Simulation summary

| Compound | Symmetry | Case | Functional | Remark | Result |
|---|---|---|---|---|---|
| TaPt2 | - | thin film exposing the (001) face, ca. 10 Å thick, outermost platinum exchanged for palladium | BEEF-vdW | - | density of states within about 0.2 eV of the Fermi level 0.813 states/eV per atom |
| BaIr2In5 | Immm | (010) surface, 11.8 Å film | HSE06 hybrid DFT | - | density of states within about 0.2 eV of the Fermi level 0.450 states/eV per atom |
| L1₂-ordered Pd3Ag | - | - | r2SCAN meta-GGA | - | density of states within about 0.2 eV of the Fermi level 0.992 states/eV per atom |
| Ti2NbIn(0 0 1) surface | Cmcm | 7.1 Å slab | DFT (PBEsol) | - | density of states within about 0.2 eV of the Fermi level 1.457 states/eV per atom |
| ScPt2In | - | thin film exposing the (110) face, ca. 9 Å thick, outermost indium exchanged for aluminum | r2SCAN meta-GGA | - | density of states within about 0.2 eV of the Fermi level 0.441 states/eV per atom |
| NiCuIn4 | - | thin film exposing the (101) face, ~7 Å thick ({111} of the parent cubic lattice), outermost In replaced by Au | rev-vdW-DF2 | - | density of states within about 0.2 eV of the Fermi level 0.434 states/eV per atom |
| Rh2CoAl(1 1 0) surface | Fm-3m | 6.3 Å slab | r2SCAN meta-GGA | - | density of states within about 0.2 eV of the Fermi level 0.474 states/eV per atom; spin polarisation near the Fermi level -49.94 %; largest spin moment on one atom 2.441 μB |
| AuAl(1 0 0) surface | Pnma | 9.3 Å slab | HSE06 hybrid DFT | doubtful | density of states within about 0.2 eV of the Fermi level 0.356 states/eV per atom |
| Mg6Si2N(1 1 1) surface | Fm-3m | 14.6 Å slab | BEEF-vdW | - | density of states within about 0.2 eV of the Fermi level 0.247 states/eV per atom |
| Ba3In2Ge4 | C2/m | - | r²SCAN+SOC | - | density of states within about 0.2 eV of the Fermi level 0.099 states/eV per atom |
| WMn2Al | Fm-3m | (110) surface, 8.3 Å film | DFT (PBEsol) | - | density of states within about 0.2 eV of the Fermi level 0.841 states/eV per atom; spin polarisation near the Fermi level -18.59 %; largest spin moment on one atom 1.877 μB |
| Ir3Cu2 | R-3m | - | r2SCAN meta-GGA | - | density of states within about 0.2 eV of the Fermi level 0.905 states/eV per atom |
| Pd4Ag | Immm | - | HSE06 hybrid DFT | - | density of states within about 0.2 eV of the Fermi level 1.018 states/eV per atom |
| ZrNiGe(11-20) surface | P63mc | 4.1 Å slab | DFT (PBEsol) | - | density of states within about 0.2 eV of the Fermi level 0.640 states/eV per atom |
| BaMg2AgSi | I4mm | (100) surface, 9.1 Å film | r2SCAN meta-GGA | - | density of states within about 0.2 eV of the Fermi level 0.462 states/eV per atom |
| BaAg2Ge2 | - | thin film exposing the (100) face, ca. 9 Å thick, outermost silver exchanged for copper | r2SCAN meta-GGA | - | density of states within about 0.2 eV of the Fermi level 0.430 states/eV per atom |